Calculations on InNd3S6 (Pnnm) with r2SCAN+rVV10 yield a κL along the highest-κ direction at room temperature (r2SCAN, BTE) of 2.99 W/m-K.
Calculations on Ag2GaInS4 (I-4) with r2SCAN yield a κL along the highest-κ direction at room temperature (r2SCAN, BTE) of 0.84 W/m-K.
With r2SCAN, we obtain for Ce3Pt3Sb4 (I-43d) a κL along the highest-κ direction at room temperature (r2SCAN, BTE) of 2.23 W/m-K.
Calculations on Zn2Te3O8 (C2/c) with r2SCAN yield a κL along the highest-κ direction at room temperature (r2SCAN, BTE) of 2.27 W/m-K.
With r2SCAN, we obtain for BiCaLaO6Sr (Pc) a κL along the highest-κ direction at room temperature (r2SCAN, BTE) of 2.46 W/m-K.
Calculations on zincblende PoZn with r2SCAN+rVV10 yield a κL along the highest-κ direction at room temperature (r2SCAN, BTE) of 10.98 W/m-K.
With r2SCAN+rVV10, we obtain for BeS4Zn3 (I-42m) (temperature: 300) a κL along the highest-κ direction at room temperature (r2SCAN, BTE) of 19.74 W/m-K, an average lattice thermal conductivity κL at room temperature without isotope scattering (Boltzmann transport equation, r2SCAN) of 20.69 W/m-K, a four-phonon contribution to the total scattering rate of heat-carrying phonons at room temperature (BTE, r2SCAN) of 9.7 %, a r2SCAN BTE mean free path Λ50 at 50% thermal conductivity accumulation at room temperature of 263.9 nm, an aa component of the lattice thermal conductivity tensor at room temperature (BTE with r2SCAN force constants) of 19.28 W/m-K and a κL along b at room temperature (r2SCAN, phonon BTE) of 19.28 W/m-K.
Calculations on CaO6SiTe (P312) (temperature: 300) with r2SCAN yield a κL along the highest-κ direction at room temperature (r2SCAN, BTE) of 17.72 W/m-K, an average lattice thermal conductivity κL at room temperature without isotope scattering (Boltzmann transport equation, r2SCAN) of 14.20 W/m-K, a four-phonon contribution to the total scattering rate of heat-carrying phonons at room temperature (BTE, r2SCAN) of 3.0 %, a r2SCAN BTE mean free path Λ50 at 50% thermal conductivity accumulation at room temperature of 45.9 nm, an aa component of the lattice thermal conductivity tensor at room temperature (BTE with r2SCAN force constants) of 17.72 W/m-K and a κL along b at room temperature (r2SCAN, phonon BTE) of 17.72 W/m-K.
Calculations on Sc6WO12 (R-3) with r2SCAN yield a κL along the highest-κ direction at room temperature (r2SCAN, BTE) of 7.03 W/m-K.
Calculations on Ag3P11 (Cm) with r2SCAN yield a κL along the highest-κ direction at room temperature (r2SCAN, BTE) of 2.25 W/m-K.
Calculations on ilmenite-type NaNbO3 with r2SCAN+rVV10 yield a κL along the highest-κ direction at room temperature (r2SCAN, BTE) of 6.76 W/m-K.
With r2SCAN, we obtain for Al2CaO4 (P2_1/m) a κL along the highest-κ direction at room temperature (r2SCAN, BTE) of 21.61 W/m-K.
With r2SCAN, we obtain for Ca2HfO4 (Pbam) a κL along the highest-κ direction at room temperature (r2SCAN, BTE) of 14.84 W/m-K and a lattice thermal conductivity enhancement on isotopic purification at room temperature (r2SCAN) of 0.85 %.
With r2SCAN+rVV10, we obtain for BaS3Sn (Pnma) a κL along the highest-κ direction at room temperature (r2SCAN, BTE) of 3.84 W/m-K.
Calculations on Ba8In8O19 (Cm) with r2SCAN yield a κL along the highest-κ direction at room temperature (r2SCAN, BTE) of 2.16 W/m-K.
Calculations on BaCa2P2 (P-3m1) with r2SCAN+rVV10 yield a κL along the highest-κ direction at room temperature (r2SCAN, BTE) of 4.55 W/m-K.
With r2SCAN+rVV10, we obtain for KSb3O4Cl2 (Amm2) a κL along the highest-κ direction at room temperature (r2SCAN, BTE) of 3.38 W/m-K.
Calculations on Be3Se4Zn (P-43m) with r2SCAN yield a κL along the highest-κ direction at room temperature (r2SCAN, BTE) of 28.82 W/m-K.
With r2SCAN, we obtain for Al4Ga2O9 (C2/m) (temperature: 300, grain: 20) a κL along the highest-κ direction at room temperature (r2SCAN, BTE) of 22.25 W/m-K, an average lattice thermal conductivity κL at room temperature without isotope scattering (Boltzmann transport equation, r2SCAN) of 20.50 W/m-K, a four-phonon contribution to the total scattering rate of heat-carrying phonons at room temperature (BTE, r2SCAN) of 2.4 %, a r2SCAN BTE mean free path Λ50 at 50% thermal conductivity accumulation at room temperature of 115.4 nm, an aa component of the lattice thermal conductivity tensor at room temperature (BTE with r2SCAN force constants) of 17.66 W/m-K and a κL along b at room temperature (r2SCAN, phonon BTE) of 22.25 W/m-K.
Calculations on ErIO (P4/nmm) with r2SCAN+rVV10 yield a κL along the highest-κ direction at room temperature (r2SCAN, BTE) of 9.09 W/m-K.
With r2SCAN, we obtain for Ca2O10Si2SnTi (P-1) a κL along the highest-κ direction at room temperature (r2SCAN, BTE) of 3.33 W/m-K.
Calculations on Cu2Ga2SeS3 (C2) with r2SCAN yield a κL along the highest-κ direction at room temperature (r2SCAN, BTE) of 9.72 W/m-K.
With r2SCAN, we obtain for löllingite-type As2Ru a κL along the highest-κ direction at room temperature (r2SCAN, BTE) of 36.75 W/m-K and a lattice thermal conductivity enhancement on isotopic purification at room temperature (r2SCAN) of 10.0 %.
Calculations on CuInMg2Se4 (Cm) with r2SCAN+rVV10 yield a κL along the highest-κ direction at room temperature (r2SCAN, BTE) of 4.51 W/m-K.
Calculations on I3NdY (C2/m) with r2SCAN+rVV10 yield a κL along the highest-κ direction at room temperature (r2SCAN, BTE) of 3.19 W/m-K.
With r2SCAN, we obtain for Li2MgO2 (P-3m1) a κL along the highest-κ direction at room temperature (r2SCAN, BTE) of 19.62 W/m-K.
With r2SCAN+rVV10, we obtain for MgSnTe4Tl2 (I-42m) a κL along the highest-κ direction at room temperature (r2SCAN, BTE) of 0.57 W/m-K.
Calculations on Al2GeTe (I-42d) with r2SCAN yield a κL along the highest-κ direction at room temperature (r2SCAN, BTE) of 22.80 W/m-K, an average lattice thermal conductivity κL at room temperature without isotope scattering (Boltzmann transport equation, r2SCAN) of 23.59 W/m-K, a four-phonon contribution to the total scattering rate of heat-carrying phonons at room temperature (BTE, r2SCAN) of 8.9 %, a r2SCAN BTE mean free path Λ50 at 50% thermal conductivity accumulation at room temperature of 362.3 nm, an aa component of the lattice thermal conductivity tensor at room temperature (BTE with r2SCAN force constants) of 22.80 W/m-K and a κL along b at room temperature (r2SCAN, phonon BTE) of 22.80 W/m-K.
Calculations on Sr3Ga3NbSi2O14 (P321) with r2SCAN yield a κL along the highest-κ direction at room temperature (r2SCAN, BTE) of 2.51 W/m-K.
Calculations on NaGaP (C2/m) with r2SCAN yield a κL along the highest-κ direction at room temperature (r2SCAN, BTE) of 7.24 W/m-K and a lattice thermal conductivity enhancement on isotopic purification at room temperature (r2SCAN) of 0.4 %.
With r2SCAN+rVV10, we obtain for Hf2N2S (Immm) a κL along the highest-κ direction at room temperature (r2SCAN, BTE) of 19.36 W/m-K.
Calculations on Ga4Se3S (P63mc) with r2SCAN+rVV10 yield a κL along the highest-κ direction at room temperature (r2SCAN, BTE) of 25.20 W/m-K.